Calculated properties

Crystal, Space group, System, Method, Remark, Softest optical mode frequency at q = 0 (negative if unstable) [1/cm]
CsAsF4, C2, -, PET-MAD-S 1.6 (machine-learned potential), -, 63.51
Ti2ZrSiGe5, C2, -, PET-OMAD-S (machine-learned potential), -, 84.19
phenanthrene (C14H10), -, P = 3 GPa, rVV10, doubtful: the cell isn't fully relaxed, 48.17
KSbF6, R-3, -, DFT-PBEsol, -, 56.86
Na3SbF6, R3, -, SevenNet-l3i5 (machine-learned potential), -, 118.8
Np, P4/nmm, +1.2% biaxial strain in the (001) plane, DFT (r2SCAN), -, 81.79
CS2, P4_2/mnm, "(001) biaxial strain, ε = +2.25%", DFT (LDA), -, 34.30
ordered In0.5Al0.5Se, C2/c, -, SevenNet-l3i5 (machine-learned potential), doubtful: it relaxed to a cell whose proportions differ from the given one's by over 8%, 33.74
CaLi2Ga, Fm-3m, -, hybrid DFT (HSE06), -, 130.6
C24H12Cl6, P-1, -, rVV10, -, 26.86
Cu4P3Se4, P-1, -, PET-OMAD-S (machine-learned potential), -, 41.58
Co4PtNiAl2, Cmmm, -, EAM (force field), -, 80.03